DFT results

Crystal, Case, Method, Remark, Result
Si2H6* → SiH3SiH2* + H* on Si-terminated IrSi(011) (b < a < c) with 7.6 Si nm⁻² preadsorbed, lateral cell area: 1.57 nm², r²SCAN+rVV10//rev-vdW-DF2, not checked against measurements, reaction energy with each species adsorbed separately -1.31 eV
the reaction Ir(C2H4)2(acac)* + O* → Ir(CH3C(O)CHC(CH2)O)(C2H4)2* + OH* on Ir(100), acac: acetylacetonate, rev-vdW-DF2, this method puts whole depositions too far uphill; a bond is so stretched that an adsorbate may be little more than its pieces, reaction energy with each species adsorbed separately -0.89 eV
(100) germanium with a 2×1 dimer reconstruction and every dimer atom singly H-terminated, "etch step (*Ge)Ge(OH)3 + H2O(g) → *GeH + Ge(OH)4(g) (H2O breaking the last Ge-Ge back bond; once the site has reacted with 2 H2O), 1.28 nm² slab model", r²SCAN+rVV10, not checked against measurements; may include the relief of strain in an etched pit, reaction energy from separated reactants to separated products 0.28 eV; reaction energy before product desorption (relative to isolated reactants) -0.26 eV; desorption energy of the gas-phase product 0.54 eV
α-AlF3(01-12) at its fivefold-coordinated site, "ligand transfer F* + HCl → Cl* + HF, which hands Cl to a top Al atom (originally bonded to 5 F), A = 1.92 nm² per surface cell", ωB97M-V//r²SCAN+rVV10, not checked against measurements; the ligand ends on another atom, ΔE_r from the lowest-energy bound state found to the separated products 1.50 eV
amorphous Si2N2O, "reaction Si-O + CH3OH → Si-OCH3 + H-O of one molecule with one Si-O bond, at one 1.61 Å bond picked as typical, with the attacked Si bonded to 3 O and 1 N, and the leaving O to 2 Si at an angle of 114° to the bond", r²SCAN on r²SCAN+rVV10 geometries, the same calculation in r2SCAN+rVV10 missed its lab check on reaction energies; a learned potential made the glass; the attacked bond doesn't fully break, "energy change on reaction, starting from the free gas and the gas-free glass (negative when favoured) 2.64 eV"
amorphous hydrogenated silicon carbide (a-SiC:H) containing 42 at.% hydrogen (Si40C44H60 model), "reaction Si-Si + HBr → Si-Br + H-Si of one molecule with one Si-Si bond, 3-bond average, typical sites", r²SCAN+rVV10, this method missed its lab check on reaction energies; the glass is a bond-switching model; many such bonds gave no path, "energy change on reaction, starting from the free gas and the gas-free glass (negative when favoured) 0.53 eV"
the reaction CCCHO* + O* → CCCO* + OH* on Rh(100), -, optB88-vdW//rev-vdW-DF2, not checked against measurements, reaction energy with each species adsorbed separately 0.04 eV
"hydroxylated anatase TiO2(001), with 4.7 terminal OH per nm²", "reaction O-H* + SiH2Cl2 → O-SiH2Cl* + HCl (first ligand exchange), 1.28 nm² cell", rev-vdW-DF2//r²SCAN+rVV10, not checked against measurements; other bonds change too, reaction energy from separated reactants to separated products 0.07 eV